[LAK on r2SCAN geometries] InGaZnO4 in a low-density amorphous state at 4.75 g/cm³, In atom (neighbours O at 2.04, 2.10, 2.14, 2.16 and 2.20 Å; nearest metal In at 3.15 Å; 4.57 Å from the defect) at an O vacancy holding two H (charge +1; as H2; the missing O was bonded to 2 In, 1 Ga and 1 Zn; nearest metals Zn at 2.2 Å, Ga at 2.3 Å, In at 2.6 Å, In at 2.6 Å and Ga at 3.2 Å) (remark: a learned potential made the glass; this form is never the stable one in HSE06): site-projected s spin magnetisation (PAW sphere) = 0.001 electrons, p-orbital spin population in the atom's PAW sphere = 0.001 electrons, d-orbital spin population in the atom's PAW sphere = 0.000 electrons